Computed values

Formula; Space group; Case; Theory; Remark; Result
FeCaBaN2; C2/m; -; PET-OMat-S (machine-learned potential); "not the ground state; without LO-TO splitting"; top optical phonon 630 cm-1
ordered InP0.625As0.375; P3m1; neutral V_In (site 6 of 8), periodic cell with 48 atoms; HSE06 hybrid DFT; doubtful: the moment doesn't fit the electron count, so bands are partly filled on this k-mesh; "calculated widest gap near the Fermi level 0.207 eV; calculated gap between filled and empty levels 0.000 eV; net spin moment of the cell 2 μB; largest spin moment on one atom 0.378 μB"
Ti2MnIr2CoAl2; P-4m2; Re substituting for Mn, 1 in 4; GGA-PBEsol; -; substitution energy 0.4 eV
Al5Co6Ti; Cmmm; (0 1 0) slab, 18.1 Å thick; BLYP; doubtful: it includes the strain energy of another functional's geometry; surface energy 1.2 J/m2